the Mo-Ru-Al compound Mo3Ru3Al5 [Cm] (under biaxial strain of +2.4% in the (001) plane) was studied in DFT (LDA), where its electronic density of states near the Fermi level (within about 0.4 eV) equals 0.744 states/eV per atom, its strain energy per atom equals 10.93 meV/atom and its avg. in-plane stress (+ = tension) equals 4.547 GPa.